Computed values

Formula; Symmetry; Method; Remark; Mixing energy relative to BaTiO3 and PbTiO3 in the P4mm structure [meV atom⁻¹]
BaPbTi2O6; I4mm; HSE06; doubtful: it includes the strain energy of another functional's geometry; 3.381